We ran LAK with a full core hole on r2SCAN geometries on an O atom (neighbours Ga at 1.82 Å (which has 4 O), In at 2.04 Å (5 O), In at 2.19 Å (6 O)) in amorphous In-Ga-O with In:Ga = 2:1 (quenched, defect-free, sample ID 4, 1 eV broadening applied, energy calibrant: measured ZnO peak) (remark: not checked against measurements; a learned potential made the glass) and found that its peak cross-section of the O K-edge absorption (1st of 3 peaks) is 1.06 Mb, its peak cross-section of the O K-edge absorption (2nd of 3 peaks) is 0.82 Mb and its peak cross-section of the O K-edge absorption (3rd of 3 peaks) is 0.75 Mb.
We ran LAK with a full core hole on r2SCAN geometries on an O atom (neighbours Ga at 1.88 Å (which has 5 O), Zn at 1.95 Å (4 O), Zn at 2.00 Å (4 O), In at 2.42 Å (6 O)) in amorphous indium gallium zinc oxide with an atomic ratio of In:Ga:Zn = 1:4:1 (quenched, defect-free, sample ID 3, 1 eV broadening applied, energy calibrant: measured ZnO peak) (remark: not checked against measurements; a learned potential made the glass) and found that its peak cross-section of the O K-edge absorption (1st of 4 peaks) is 1.03 Mb, its peak cross-section of the O K-edge absorption (2nd of 4 peaks) is 0.64 Mb, its peak cross-section of the O K-edge absorption (3rd of 4 peaks) is 0.54 Mb and its peak cross-section of the O K-edge absorption (4th of 4 peaks) is 0.56 Mb.
We ran LAK with a full core hole on r2SCAN geometries on an O atom (neighbours Ga at 1.89 Å (which has 4 O), Zn at 1.99 Å (4 O), Zn at 2.02 Å (4 O), Ga at 2.08 Å (5 O)) in amorphous InGaZnO4 (cooled at 270 K/ps) (defect-free, quenched sample 8, 1 eV broadening, energy scale calibrated to ZnO's measured peak) (remark: not checked against measurements; a learned potential made the glass) and found that its peak cross-section of the O K-edge absorption (1st of 3 peaks) is 1.22 Mb, its peak cross-section of the O K-edge absorption (2nd of 3 peaks) is 0.72 Mb and its peak cross-section of the O K-edge absorption (3rd of 3 peaks) is 0.61 Mb.
When an O atom (of a hydroxyl; neighbours Zn at 1.96 Å (which has 4 O), Zn at 2.02 Å (4 O), Zn at 2.27 Å (4 O); H at 0.990 Å; 0.99 Å from the defect) at interstitial H (charge +1; as a hydroxyl; nearest metals Zn at 2.3 Å, Zn at 2.5 Å, Ga at 2.6 Å, Zn at 2.8 Å and Ga at 2.9 Å) in amorphous Ga-Zn-O with Ga:Zn = 1:2 (1 eV broadening applied, energy calibrant: measured ZnO peak) is calculated with LAK with a full core hole on r2SCAN geometries (remark: not checked against measurements; a learned potential made the glass; includes a lasting rearrangement of the glass), the peak cross-section of the O K-edge absorption (1st of 2 peaks) is 0.95 Mb and the peak cross-section of the O K-edge absorption (2nd of 2 peaks) is 1.52 Mb.
When an O atom (neighbours Zn at 1.95 Å (which has 3 O), Zn at 1.97 Å (4 O), Zn at 2.02 Å (4 O), Zn at 2.02 Å (4 O); 2.99 Å from the defect) at an O vacancy (charge 0; the missing O was bonded to 2 Ga and 1 Zn; nearest metals Ga at 1.5 Å, Ga at 1.5 Å, Zn at 2.1 Å, Zn at 3.0 Å and Zn at 3.4 Å) in amorphous Ga-Zn-O with Ga:Zn = 1:5 (1 eV broadening applied, energy calibrant: measured ZnO peak) is calculated with r2SCAN with a full core hole (remark: not checked against measurements; a learned potential made the glass), the peak cross-section of the O K-edge absorption (1st of 3 peaks) is 0.97 Mb, the peak cross-section of the O K-edge absorption (2nd of 3 peaks) is 0.86 Mb and the peak cross-section of the O K-edge absorption (3rd of 3 peaks) is 0.50 Mb.
When an O atom (neighbours Zn at 1.96 Å (which has 4 O), In at 2.13 Å (6 O), In at 2.13 Å (6 O), In at 2.18 Å (6 O)) in amorphous indium gallium zinc oxide with an atomic ratio of In:Ga:Zn = 3:1:1 (quenched, defect-free, sample ID 6, 1 eV broadening applied, energy calibrant: measured ZnO peak) is calculated with LAK with a full core hole on r2SCAN geometries (remark: not checked against measurements; a learned potential made the glass), the peak cross-section of the O K-edge absorption (1st of 2 peaks) is 0.88 Mb and the peak cross-section of the O K-edge absorption (2nd of 2 peaks) is 0.97 Mb.
We ran r2SCAN with a full core hole on an O atom (neighbours Ga at 1.89 Å (which has 5 O), Zn at 1.90 Å (4 O), Zn at 1.91 Å (5 O); 3.95 Å from the defect) at an O vacancy (charge 0; the missing O was bonded to 1 In and 3 Zn; nearest metals Zn at 1.5 Å, In at 1.9 Å, Zn at 2.3 Å, Zn at 2.5 Å and Zn at 3.7 Å) in amorphous indium gallium zinc oxide with an atomic ratio of In:Ga:Zn = 2:1:2 (1 eV broadening applied, energy calibrant: measured ZnO peak) (remark: not checked against measurements; a learned potential made the glass) and found that its peak cross-section of the O K-edge absorption (1st of 4 peaks) is 0.93 Mb, its peak cross-section of the O K-edge absorption (2nd of 4 peaks) is 0.97 Mb, its peak cross-section of the O K-edge absorption (3rd of 4 peaks) is 0.69 Mb and its peak cross-section of the O K-edge absorption (4th of 4 peaks) is 0.58 Mb.
When an O atom (neighbours In at 2.05 Å (which has 6 O), In at 2.13 Å (6 O), In at 2.14 Å (6 O)) in amorphous In2O3 (a-In2O3) (quenched, defect-free, sample ID 6, 1 eV broadening applied, energy calibrant: measured ZnO peak) is calculated with r2SCAN with a full core hole (remark: not checked against measurements; a learned potential made the glass), the peak cross-section of the O K-edge absorption (1st of 2 peaks) is 0.85 Mb and the peak cross-section of the O K-edge absorption (2nd of 2 peaks) is 0.92 Mb.
We ran r2SCAN with half a core hole on an O atom (neighbours Ga at 1.93 Å (which has 5 O), Ga at 1.95 Å (4 O), Zn at 1.98 Å (4 O), Zn at 2.16 Å (5 O)) in amorphous In-Ga-Zn oxide (In:Ga:Zn = 1:2:1) (defect-free, quenched sample 5, 1 eV broadening, energy scale calibrated to ZnO's measured peak) (remark: not checked against measurements; a learned potential made the glass) and found that its peak cross-section of the O K-edge absorption (1st of 2 peaks) is 1.26 Mb and its peak cross-section of the O K-edge absorption (2nd of 2 peaks) is 1.08 Mb.
When an O atom (of a hydroxyl; neighbours Ga at 1.89 Å (which has 4 O), Ga at 2.00 Å (5 O); H at 0.967 Å; 0.97 Å from the defect) at interstitial H (charge +1; as a hydroxyl; nearest metals Ga at 2.5 Å, Ga at 2.5 Å, Ga at 2.7 Å, Ga at 2.8 Å and Ga at 3.1 Å) in amorphous In-Ga-O with In:Ga = 1:5 (1 eV broadening applied, energy calibrant: measured ZnO peak) is calculated with r2SCAN with half a core hole (remark: not checked against measurements; a learned potential made the glass), the peak cross-section of the O K-edge absorption (1st of 3 peaks) is 1.13 Mb, the peak cross-section of the O K-edge absorption (2nd of 3 peaks) is 0.95 Mb and the peak cross-section of the O K-edge absorption (3rd of 3 peaks) is 0.81 Mb.
When an O atom (of a hydroxyl; neighbours Ga at 1.95 Å (which has 4 O), In at 2.20 Å (5 O), In at 2.35 Å (6 O); H at 0.990 Å; 0.99 Å from the defect) at interstitial H (charge +1; as a hydroxyl; nearest metals Ga at 2.4 Å, In at 2.5 Å, In at 2.8 Å, In at 2.9 Å and In at 3.0 Å) in amorphous indium gallium zinc oxide with an atomic ratio of In:Ga:Zn = 3:2:1 (1 eV broadening applied, energy calibrant: measured ZnO peak) is calculated with LAK with a full core hole on r2SCAN geometries (remark: not checked against measurements; a learned potential made the glass), the peak cross-section of the O K-edge absorption (the only peak) is 1.42 Mb.
We ran r2SCAN with a full core hole on an O atom (neighbours Ga at 1.87 Å (which has 5 O), Zn at 1.93 Å (4 O), Zn at 2.00 Å (3 O); 3.2 Å from the defect) at an O vacancy (charge 0; the missing O was bonded to 1 Ga and 3 Zn; nearest metals Zn at 1.6 Å, Zn at 1.6 Å, Zn at 1.9 Å, Ga at 2.2 Å and Ga at 3.2 Å) in amorphous Ga-Zn-O with Ga:Zn = 1:1 (1 eV broadening applied, energy calibrant: measured ZnO peak) (remark: not checked against measurements; a learned potential made the glass) and found that its peak cross-section of the O K-edge absorption (1st of 3 peaks) is 0.89 Mb, its peak cross-section of the O K-edge absorption (2nd of 3 peaks) is 0.98 Mb and its peak cross-section of the O K-edge absorption (3rd of 3 peaks) is 0.53 Mb.